DFT results

LuAlWO6 (space group P312, no. 149), in the LaAlWO6 lattice / HSE06+BSE (remark: doubtful) / binding energy of the first direct exciton 1.042 eV / lowest dipole-allowed exciton energy 3.758 eV / refractive index n at 589 nm with electron-hole interaction 2.220
Li2ScBS4 (space group I-4, no. 82), in the Li2AlBS4 lattice / HSE06+BSE / binding energy of the first direct exciton 0.574 eV / lowest dipole-allowed exciton energy 3.198 eV / refractive index n at 589 nm with electron-hole interaction 2.508